Simulation summary

HISS predicts that a Ge vacancy near the heterointerface of Si₀.₅Ge₀.₅ coherently grown on Si(001) (at a depth of 7.8 Å in the Si₀.₅Ge₀.₅ from interface 1, with 2 Ge + 2 Si as nearest neighbors) (remark: one site in one model; a nearby site is lower; a lower state of another sort isn't counted; the same calculation in HSE06 missed its lab check) has a transition level above valence band of Si0.5Ge0.5 (0/-1) of 0.50 eV and a transition level above valence band of Si0.5Ge0.5 (-1/-2) of 0.72 eV.